Calculated properties

Task: estimate the r2SCAN result for Al2PSb [R3m] (at 8 GPa).
Answer: a-axis length 3.979 angstrom, cell length c 19.68 angstrom, density ρ 3.817 g/cm³ and average nearest-neighbor distance ⟨d_NN⟩ 2.381 angstrom